Task: estimate the DFT (r2SCAN) result for Y3Ir2In4 (P-6, #174).
Answer: number of electrons in occupied 5p states per In atom 2.2 and band center ε_5p − EF of occupied In states -2.61 eV

Task: estimate the r2SCAN+rVV10 result for C21H13CdNO4 (P-1).
Answer: number of electrons in occupied 2p states per C atom 2.7, occupied C 2p band centre relative to the VBM -4.77 eV, number of electrons in occupied 2p states per O atom 4.8 and occupied O 2p band centre relative to the VBM -3.12 eV

Task: estimate the DFT (r2SCAN) result for CdThF6 (Fm-3m, #225).
Answer: number of electrons in occupied 2p states per F atom 5.5 and occupied F 2p band centre relative to the VBM -1.55 eV

Q: What does DFT (r2SCAN) give for La2NiIr3Sb4 (P-4m2, #115)?
A: The number of electrons in occupied 5d states per La atom is 2.2, the band center ε_5d − EF of occupied La states is -2.57 eV, the number of electrons in occupied 4f states per La atom is 0.2, the band center ε_4f − EF of occupied La states is -1.74 eV, the number of electrons in occupied 3d states per Ni atom is 9.0 and the band center ε_3d − EF of occupied Ni states is -1.59 eV.

Task: estimate the DFT (r2SCAN) result for Y2Hf3Ge4 (P41212).
Answer: number of electrons in occupied 4d states per Y atom 2.1, band center ε_4d − EF of occupied Y states -2.29 eV, number of electrons in occupied 5d states per Hf atom 3.1, band center ε_5d − EF of occupied Hf states -2.13 eV, number of electrons in occupied 4s states per Ge atom 1.3 and band center ε_4s − EF of occupied Ge states -8.93 eV

Q: What does DFT (r2SCAN) give for Ba2Mg2Zn (C2/c, #15)?
A: The number of electrons in occupied 5p states per Ba atom is 6.0, the band center ε_5p − EF of occupied Ba states is -14.26 eV, the number of electrons in occupied 3d states per Zn atom is 10 and the band center ε_3d − EF of occupied Zn states is -7.06 eV.

Task: estimate the DFT (r2SCAN) result for CoSn6Sb (C2/m, #12).
Answer: number of electrons in occupied 3d states per Co atom 8.1, band center ε_3d − EF of occupied Co states -1.55 eV, number of electrons in occupied 5s states per Sn atom 1.6, band center ε_5s − EF of occupied Sn states -6.95 eV, number of electrons in occupied 5p states per Sn atom 2.4 and band center ε_5p − EF of occupied Sn states -2.92 eV

Task: estimate the DFT (r2SCAN) result for MnPd3Al (Cmcm, #63).
Answer: number of electrons in occupied 3d states per Mn atom 5.4, band center ε_3d − EF of occupied Mn states -3.28 eV, number of electrons in occupied 4d states per Pd atom 9.4, band center ε_4d − EF of occupied Pd states -3.33 eV, number of electrons in occupied 3p states per Al atom 2.3 and band center ε_3p − EF of occupied Al states -3.84 eV

Task: estimate the DFT (r2SCAN) result for LaIrCd (Cmcm, #63).
Answer: number of electrons in occupied 4d states per Cd atom 10 and band center ε_4d − EF of occupied Cd states -9.06 eV

Q: What does DFT (r2SCAN) give for BaCu6P4 (I4/mmm, #139)?
A: The number of electrons in occupied 5p states per Ba atom is 6.0, the band center ε_5p − EF of occupied Ba states is -13.54 eV, the number of electrons in occupied 3d states per Cu atom is 9.7, the band center ε_3d − EF of occupied Cu states is -3.37 eV, the number of electrons in occupied 3p states per P atom is 4.3 and the band center ε_3p − EF of occupied P states is -3.72 eV.

Task: estimate the DFT (r2SCAN) result for Zr6PdC4 (Cmcm, #63).
Answer: number of electrons in occupied 4d states per Zr atom 2.8, number of electrons in occupied 4d states per Pd atom 9.1, band center ε_4d − EF of occupied Pd states -3.91 eV, number of electrons in occupied 2p states per C atom 3.3 and band center ε_2p − EF of occupied C states -2.78 eV

Q: What does r2SCAN+rVV10 give for BaGa2SnS6 (C2/c, #15)?
A: The number of electrons in occupied 5p states per Ba atom is 6.0, the occupied Ba 5p band centre relative to the VBM is -11.39 eV, the number of electrons in occupied 4s states per Ga atom is 0.9, the occupied Ga 4s band centre relative to the VBM is -7.73 eV, the number of electrons in occupied 4p states per Ga atom is 1.7 and the number of electrons in occupied 5s states per Sn atom is 1.2.

Q: What does DFT (r2SCAN) give for Sc6Cu2In (Immm, #71)?
A: The number of electrons in occupied 3d states per Sc atom is 1.8, the band center ε_3d − EF of occupied Sc states is -1.27 eV, the number of electrons in occupied 3d states per Cu atom is 9.6, the band center ε_3d − EF of occupied Cu states is -3.66 eV, the number of electrons in occupied 5s states per In atom is 1.3 and the band center ε_5s − EF of occupied In states is -5.98 eV.

Q: What does DFT (r2SCAN) give for Ca5PdAu4 (P4/mmm, #123)?
A: The number of electrons in occupied 4d states per Pd atom is 9.7, the band center ε_4d − EF of occupied Pd states is -2.72 eV, the number of electrons in occupied 5d states per Au atom is 9.8 and the band center ε_5d − EF of occupied Au states is -4.75 eV.

Task: estimate the DFT (r2SCAN) result for ScPdAuIn (F-43m, #216).
Answer: number of electrons in occupied 3d states per Sc atom 1.8, band center ε_3d − EF of occupied Sc states -2.54 eV, number of electrons in occupied 4d states per Pd atom 9.4, band center ε_4d − EF of occupied Pd states -3.14 eV, number of electrons in occupied 5d states per Au atom 9.6 and band center ε_5d − EF of occupied Au states -5.31 eV

Task: estimate the DFT (r2SCAN) result for Co2N (dicobalt nitride) (Cmmm, #65).
Answer: number of electrons in occupied 3d states per Co atom 7.7, band center ε_3d − EF of occupied Co states -2.40 eV, number of electrons in occupied 2p states per N atom 4.2 and band center ε_2p − EF of occupied N states -7.21 eV